Computed values

Calculations on VW2 (space group I4/mmm) with PBEsol+DMFT yield a maximum dynamically screened moment of a d shell in the paramagnetic state of 0.095 μ_B, a largest unscreened (instantaneous) d-shell local moment of 1.780 μ_B and a quasiparticle mass renormalization of 1.078.
With r2SCAN, we obtain for ScRuZn2 (space group I4/mmm) a ρ_calc of 7.684 g/cc, an avg. NN distance rNN of 2.694 angstrom, an a-axis lattice constant of 3.810 angstrom, a unit-cell edge length c of 8.242 angstrom and a Sc-site bond length averaged over the 12 nearest neighbours of 2.769 angstrom.
With HSE06, we obtain for MgCd2HgS2Se2 (space group Pm) a cell volume per atom of 26.6 A^3/atom.
Calculations on In3AuAs4 (space group I-42m) with PBEsol (remark: without LO-TO splitting) yield a top zone-centre optical mode of 210 cm-1.